Computed values

## Zr<sub>4</sub>CoPt (I422, no. 97)
PET-OMat-S (machine-learned potential) results
ΔH<sub>f</sub>: -0.51 eV/atom

## W<sub>2</sub>Mo<sub>8</sub>Cr(100) surface (C2/m, no. 12), film 22.9 angstroms in thickness
DFT (r2SCAN) results
mean nearest-neighbour distance: 2.657 Å
z<sub>max</sub> − z<sub>min</sub> of the slab's atomic positions: 21.95 Å
shortest interatomic distance: 2.570 Å

## Hf<sub>2</sub>TiS<sub>4</sub>Se<sub>2</sub>, two-dimensional crystal
TPSS results
electron affinity (EA): 5.45 eV

## TaIr (Pmma), W substituting for Ta (site 1 of 2), 1 in 12
hybrid DFT (HSE06) results
DOS within ~0.4 eV of E<sub>F</sub>: 0.559 states/eV per atom